Calculated properties

## Ni1 Rh2 Ta1 (#123)
r2SCAN-L results
density of states within about 0.4 eV of the Fermi energy: 0.675 states/eV per atom

## Al1 Ga1 N1 P1 (#26), sulfur substitutional on nitrogen, sublattice concentration 1/8
r²SCAN results
unit-cell edge length a: 3.613 Å
b: 6.085 Å
c: 5.737 Å
average nearest-neighbor distance at the 4-coordinate dopant site: 2.375 Å
change in average atomic volume: 4.410 %

## Ni1 Y2 Zn7 (#115)
optB86b-vdW results
density of states within about 0.4 eV of the Fermi energy: 0.605 states/eV per atom

## Ag2 La1 Sn2 (#139), (100) face, 4.5 Å thin film
r2SCAN+SOC results
surface energy σ: 0.96 J m⁻²

## F1 H3 K4 (#139), (100) face, 8.2 Å thin film
PBEsol results
surface energy σ: 0.16 J m⁻²

## NbPt2, (110) film, about 10 Å thick, with Hf for the outermost Nb
HSE06 results
calculated bandgap: 0.00 eV

## MgScPtCu (F-43m)
r2SCAN+D3(BJ) results
density of states within about 0.4 eV of the Fermi energy: 0.527 states/eV per atom

## CdZn2HgTe4 (I-4)
PBEsol results
mean atomic volume: 31.0 Å³/atom

## Cu1 Rh1 Sc1 Si2 (#119), (100) face, 5.7 Å thin film
AM05 results
density of states within about 0.2 eV of the Fermi energy: 0.806 states/eV per atom

## P2 Pd4 Y1 (#12)
HSE06 results
density of states within about 0.4 eV of the Fermi energy: 0.289 states/eV per atom

## N1 Sc1 Ti1 (#62), neutral scandium-on-titanium antisite, 24-atom cell, μi = μi(pure element)
r²SCAN results
formation energy E_f: 0.07 eV

## LaBiTe (Pnma)
HSE12s results
calculated Eg (direct): 0.712 eV

## Cu1 F6 Na1 Rb2 (#225)
PBEsol+DMFT results
max. long-lived d moment (PM state): 1.795 μB
largest instantaneous d-shell magnetic moment: 1.843 μB

## CsNa2Bi (Pmmn), neutral Bi vacancy, 32-atom cell, from the pure elements
PET-OMat-S (machine-learned potential) results
formation energy E_f: 2.02 eV

## Ca3 Si4 Zn2 (#12), (001) face, 16.2 Å thin film
HISS results
electron work function: 4.32 eV

## D019 Fe3Ga, nickel substitutional on iron, sublattice concentration 1/18
r²SCAN results
density of states within about 0.4 eV of the Fermi energy: 0.592 states/eV per atom
spin polarisation near the Fermi level: -41.94 %
net spin magnetic moment per cell: 43.04 μB
largest atomic spin magnetic moment: 2.722 μB

## ordered NaLiMg0.5Zn0.5Te2 (#8)
PBEsol results
calculated bandgap: 1.13 eV

## F6 K1 Os1 (#148), neutral fluorine vacancy defect, 24-atom host supercell
LDA results
net spin magnetic moment per cell: 8 μB
largest atomic spin magnetic moment: 2.004 μB

## Co1 Ir1 Nb1 (#194)
PBEsol results
stiffness matrix element C33: 542.4 GPa
stiffness matrix element C44: 107.8 GPa
Poisson's ratio (Voigt–Reuss–Hill average): 0.309
aggregate compressional wave velocity VP: 5.747 km/s
S-wave velocity of the polycrystalline material: 3.022 km/s
Debye temperature (elastic): 421.4 K

## Cu1 Si1 Zr1 (#62)
r2SCAN+SOC results
density of states within about 0.4 eV of the Fermi energy: 0.413 states/eV per atom

## Al2 Hf1 Pd8 (#71), neutral aluminum vacancy defect, 33-atom host supercell
r²SCAN results
density of states within about 0.4 eV of the Fermi energy: 0.351 states/eV per atom

## CsAsF4 (C2), (100) surface, 7.6 Å film
r²SCAN results
calculated bandgap: 5.28 eV

## Cu1 Mo1 O8 W1 Y1 (#1)
BEEF-vdW results
strong optical absorption onset E_onset at 10 μm⁻¹: 1.678 eV
reflectivity at 589 nm: 20.47 %
optical constant n at 589 nm: 2.293
extinction coefficient κ (λ = 589 nm): 0.830
optical constant n at 193 nm: 2.021
extinction coefficient κ (λ = 193 nm): 1.013

## A15 Cr3Pt (#223)
OFR2 results
density of states within about 0.4 eV of the Fermi energy: 1.387 states/eV per atom

## Se4 Ti5 (#87), cadmium substitutional on titanium (7-fold site), sublattice concentration 1/15
HSEsol results
density of states within about 0.4 eV of the Fermi energy: 0.515 states/eV per atom

## Cu1 Mg1 P1 (#216), (110) face, 10.2 Å thin film
N12-SX results
calculated bandgap: 1.17 eV

## Sc2 Ti1 Zn3 (#123), (110) face, 4.6 Å thin film
r²SCAN results
density of states within about 0.2 eV of the Fermi energy: 1.229 states/eV per atom

## Mg1 S1 Se2 Zn2 (#119), (100) face, 6.0 Å thin film
PBEsol results
ionization energy: 5.77 eV

## H1 Rb1 S1 (#160)
r²SCAN results
mean atomic volume: 26.6 Å³/atom

## SnSi5CGe5 (Cm), neutral Si vacancy (site 4 of 5), 36-atom cell
HISS results
density of states within about 0.4 eV of the Fermi energy: 0.140 states/eV per atom

## BaSrTi2O6 (Fm-3m)
rigid-ion Morse (force field) results
remark: doubtful: the cell and its end members may not have kept one structure
formation energy referenced to the Pm-3m phases of SrTiO3 and BaTiO3: 5.880 meV atom⁻¹

## Ra2ScSbO6 (Fm-3m)
r2SCAN+rVV10 results
calculated widest DOS gap near the Fermi level EF: 3.979 eV
calculated electronic gap between occupied and empty levels: 3.979 eV